diffusion of the interstitial H along the coincidence interface of C54 TiSi2(001) with Ti-terminated TiN(111), matched at 7:19 surface cells, rotated by 4.2°, TiN strained by -3.1% and -3.6%, with a the shortest axis and c the longest; RPBE (remark: the same calculation in r2SCAN missed its lab check; an idealized interface; the host has moments that may be an artifact; not relaxed in its magnetic state; the interface was relaxed in a higher electronic state); segregation energy relative to the same defect in bulk TiSi2 (negative = favourable): -1.02 eV